DFT results

monoclinic double perovskite Sr2CrSbO6 (space group C2/m, #12)
functional: r2SCAN+U
net spin moment: 0.00 Bohr magnetons per atom